We ran LAK on r2SCAN geometries on an O atom (bonded to 3 Ga and 1 Zn; 3.01 Å from the defect) at an O vacancy holding one H (charge -1; as H on metal; the missing O was bonded to 1 Ga and 3 Zn; nearest metals Ga at 1.8 Å, Zn at 1.9 Å, Zn at 2.2 Å, Zn at 2.6 Å and Zn at 3.3 Å) in amorphous In-Ga-Zn oxide (In:Ga:Zn = 1:3:6) (remark: such values missed their lab check; a learned potential made the glass; metals trap two of the electrons, and in HSE06 such forms are almost never as stable as charge +1) and found that its electric quadrupole coupling constant C_Q of the O-17 nucleus is -2.24 MHz.

We ran B2GP-PLYP-D3(BJ)//ωB97X-D3(BJ) on vapor-phase ZrF(OH) splitting into neutral ZrF and OH fragments (remark: not checked against measurements; a ground state's spin is unsure; spin-contaminated) and found that its dissociation energy at 0 K is 5.54 eV.

When the O self-interstitial adjacent to Zr on the Si site (O(i)–Zr(Si)) in low quartz (SiO2) (charge 0, atom: Zr with 5 O at 1.94 to 2.17 Å, part of the defect) is calculated with PBEsol ΔSCF on r2SCAN geometries (remark: such values missed their lab check, which had only other elements), the Zr 3d BE shift referenced to the zirconium-on-silicon defect with charge 0 is 0.00 eV.

When an anatase cell of 12 TiO2 units in which gadolinium replaces 2 of the titanium atoms and 1 oxygen atom is missing (lowest arrangement found, stress-free, space group P1, the ideal anatase cell's axes a ≤ b) is calculated with LDA (remark: not checked against measurements; the anatase cell is partly reconstructed; an anion lies between two sites, so this means little; includes local shifts around the defects), the average polar shift of Ti in the a direction is 0.044 Å, the average b-axis polar displacement of titanium atoms is 0.059 Å, the average c-axis polar displacement of titanium atoms is 0.105 Å and the ionic polarisation using formal charges is 23.0 μC cm⁻².

We ran optB88-vdW//r2SCAN+rVV10 on the reaction Hf(OtBu)4 → C16H35HfO4* + H* (by C-H scission; Hf(OtBu)4 = tetrakis(tert-butoxo)hafnium) at a full inhibitor layer of acetylacetone (enol) (bound by Hacac → C5H7O2* + ½ H2; 2.7 per nm²), less one molecule per cell, on clean tungsten (110) surface (1.48 nm² cell) (remark: not checked against measurements; its electronic state is in doubt) and found that its activation energy Ea referenced to the adsorbed state is 0.76 eV.

We ran rev-vdW-DF2 on CH2N(CH2)NH2(ads) → CH2NCH2(ads) + NH2(ads) on Cu(111) and found that its N–N distance at the transition state (breaking bond) is 2.07 Å, its TS imaginary mode frequency with a frozen slab (absolute value) is 317 cm-1, its q_Bader(ads) at the TS is -0.38 e and its E_ZPE(TS) − E_ZPE(IS) is -0.18 eV.

When a single gas-phase pair of neutral F and La atoms (lowest electronic state found, classical scattering by the repulsive part of the potential, by centre-of-mass energy) is calculated with scalar-relativistic ωB97M-V (remark: not checked against measurements; the basis may hold a barely bound electron too tightly), the diffusion cross-section Q⁽¹⁾ at E = 3000 eV is 0.465 Å².

We ran RPBE on interstitial N at the Σ3 (111)[1-10] STGB in CsCl-structured RuAl (1.62 solute atoms per nm²) (remark: not checked against measurements; the solute's site lies off the boundary plane) and found that its minimum E_seg with respect to an equivalent bulk RuAl site (negative if bound) is 0.16 eV.

When a surface Ni atom (bonded to H and 4 Si, and to Al of the adsorbate; 0.2 Å above the adsorbate-free surface's top heavy atom) beside reacted AlMe3 (split into C2H6Al (on Ni and Si) and CH3 (on Si)) on clean NiSi(010) (Pnma setting, b the shortest axis) (coverage 0.89 per nm²) is calculated with RPBE ΔSCF on r2SCAN+rVV10 geometries (remark: its lab check passed, but had no case like this; the thin slab distorts; the surface is metastable, as it has a lower form; its calibration, in a metal, may not carry over; other products may be lower), the Ni 2p3/2 core-level binding energy (CLBE, Fermi-level reference, aligned to one measured peak) is 853.29 eV.

We ran optB88-vdW//rev-vdW-DF2 on the surface reaction Al(CH3CH(CH2)CH3)3Cl(ads) + TaCl4(ads) → Al(CH3CH(CH2)CH3)2Cl(ads) + Ta(CH3CH(CH2)CH3)Cl4(ads) on Al3Ta(110) with Al termination (remark: this method puts whole depositions too far uphill; the program warned about an electronic state; a pose with a barely broken bond is lower) and found that its reaction energy at infinite separation of the adsorbed species is 0.66 eV.

When interstitial B in Si2N2O (Cmc21) (in the lowest form on its migration path) is calculated with r2SCAN (remark: not checked against measurements), the lowest eigenvalue of the elastic dipole tensor in charge state -1, with the Fermi level at the VBM (positive for lattice expansion) is 4.3 eV, the intermediate principal double-force moment of the defect (elastic dipole, positive = expansive), charge -1, Fermi level at the top of the valence band is 9.6 eV and the P1 in the -1 charge state for EF = Ev (elastic dipole principal values ordered P1 ≥ P2 ≥ P3, positive for dilatation of the crystal) is 21.6 eV.

When an O atom (bonded to 2 In and 1 Ga at 1.84 to 2.13 Å) in amorphous In-Ga oxide (In:Ga = 1:1) (defect-free, quenched sample 1) is calculated with r2SCAN (remark: such values missed their lab check; a learned potential made the glass), the electric quadrupole coupling constant C_Q of the O-17 nucleus is 5.58 MHz and the asymmetry ηQ of the quadrupole coupling tensor is 0.66.

When antipolar orthorhombic (Pbca) HfO2 with Y on 6.25% of the cation sites and compensating vacancies on 1.56% of the O sites (stress-free, one quasi-random Hf30Y2O63 cell) is calculated with PBEsol (remark: not checked against measurements), the relative energy with respect to the ferroelectric Pca2_1 phase is -10.2 meV per formula unit.

We ran r2SCAN+rVV10 on the polar Pca2₁ phase of Hf0.5Zr0.5O2 with 6.25 cat.% Al and compensating vacancies on 1.56% of O sites ((001) film at +1% biaxial strain, one quasi-random Hf15Zr15Al2O63 cell) (remark: not checked against measurements) and found that its computed band gap Eg (counting any defect levels) is 3.98 eV.

When an O atom (bonded to 3 Ga; 2.98 Å from the defect) at an O vacancy (charge 0; the missing O was bonded to 3 Ga; nearest metals Ga at 1.3 Å, Ga at 1.8 Å, Ga at 1.9 Å, Ga at 3.2 Å and Ga at 3.4 Å) in amorphous Ga2O3 is calculated with HSE06 on r2SCAN geometries (remark: such values missed their lab check; a learned potential made the glass; includes a lasting rearrangement of the glass), the electric quadrupole coupling constant C_Q of the O-17 nucleus is 6.35 MHz.

We ran HSE06-D3(BJ)//r2SCAN+rVV10 on the etch step *Ti + *OH + HF(g) + HF(g) → *Ti-F + HF(g) + H2O(g) (HF turning OH into H2O, with a second HF as the proton's relay) on hydroxylated anatase TiO2(001), with 4.7 terminal OH per nm² (1.28 nm² cell) (remark: not checked against measurements; other bonds change too) and found that its energy of reaction between the separated reactants and the separated products is -0.37 eV, its reaction energy to the adsorbed products, referenced to the separated reactants, excluding desorption is -1.03 eV and its ΔE_des for both gaseous products is 0.66 eV.

When the reaction C2* → 2 C* on Al/Sc-terminated Al3Sc(111) precovered with 13.8 Al per nm² (1.16 nm² cell) is calculated with rev-vdW-DF2 (remark: this method missed its lab check on clean surfaces' barriers), the activation energy from the adsorbed reactant is 0.36 eV, the Ea of the reverse step, with the products adsorbed apart as the reference is 1.32 eV and the transition-state destabilization relative to the clean surface, both energies referenced to the gas (positive = less stable) is -0.53 eV.

When a surface O atom (bonded to H and 2 Al, and to C of the adsorbate; donating 2 H bonds to O; 0.1 Å above the adsorbate-free surface's top heavy atom) beside intact adsorbed CF2 on hydroxylated α-Al2O3(0001), with 15.3 bridging OH per nm² (coverage 0.73 per nm²) is calculated with HSE06 ΔSCF on r2SCAN+rVV10 geometries (remark: its lab check passed, but had no case like this), the O 1s XPS binding energy referred to the vacuum level of the surface before adsorption and calibrated to a single measured peak is 537.13 eV and the O 1s BE shift from the substrate signal is 2.97 eV.

When an O atom (bonded to 4 In; 2.85 Å from the defect) at an O vacancy holding two H (charge 0; as two H on metals; the missing O was bonded to 3 In and 1 Ga; nearest metals Ga at 1.8 Å, In at 2.3 Å, In at 2.7 Å, In at 2.7 Å and In at 3.4 Å) in amorphous InGaZnO_x (In/Ga/Zn molar ratio 3/1/1) is calculated with HSE06 on r2SCAN geometries (remark: such values missed their lab check; a learned potential made the glass; the sign means little, as η is near 1), the electric quadrupole coupling constant C_Q of the O-17 nucleus is 1.90 MHz.

When LuSi (Cmcm) (0.2 at.% excess Lu) is calculated with PBEsol + transition-state theory with r2SCAN vibrations (remark: the same calculation in r2SCAN missed its lab check on diffusion in compounds; a lower path may exist), the activation energy for net-transport (non-tracer) diffusion of Si along the c axis at 300 °C is 1.26 eV, the log10 of the mass-transport (non-tracer) diffusion coefficient of Si along the c axis in cm²/s at 100 °C is -19.7, the log10 of the mass-transport (non-tracer) diffusion coefficient of Si along the c axis in cm²/s at 300 °C is -13.8 and the log10 of the mass-transport (non-tracer) diffusion coefficient of Si along the c axis in cm²/s at 400 °C is -12.1.

When the reactant complex (RC) for the ligand-exchange reaction InCl3 + SiH2Cl2 → InHCl2 + SiHCl3 in the gas phase (singlet) is calculated with PW6B95-D3(BJ)//ωB97X-D3(BJ) (remark: not checked against measurements), the enthalpy change from the free reactants at 298 K is -32.7 kJ mol⁻¹.

We ran r2SCAN on one additional Cl atom incorporated in an amorphous Ti35Si22N43 matrix (in one cell, at the highest saddle of the easiest endless path, with nearby atoms Ti 2.28, Si 2.48, Ti 2.53, N 2.55, N 2.60, Ti 2.63, Ti 2.68 Å away) (remark: a learned potential made the glass) and found that its Bader charge QB of chlorine is -0.78 e, its est. partial vol. of Cl is 13.8 Å^3 and its displacement of the most displaced host atom (Ti) is 1.14 Å.

We ran PBEsol on Pca2₁ ZrO2 with an uncompensated oxygen-vacancy concentration of 1.56% of the O sublattice ((001) film at 0% biaxial strain, Zr32O63 cell, single domain, axis 1 the long one and 3 along the polarization as counted from fluorite) (remark: not checked against measurements) and found that its elastic stiffness coefficient c44 (Voigt notation) is 81 GPa, its elastic stiffness coefficient c55 (Voigt notation) is 85 GPa and its elastic stiffness coefficient c66 (Voigt notation) is 121 GPa.

When one impact of a neutral 15 eV Ar atom on bare Si(100), with buckled dimers (p(2×2)) (incident along the normal, on a line that passes 1.79 Å from Si at the top and 0.84 Å from Si 1.4 Å below the top, slab at 0 K) is calculated with r2SCAN molecular dynamics (remark: one trajectory, not a mean), the maximum Ar penetration depth (measured from the highest target atom, negative above it) is 0.73 Å, the minimum projectile–Si separation during the impact is 1.97 Å and the highest single-atom silicon recoil energy in the target is 1.63 eV.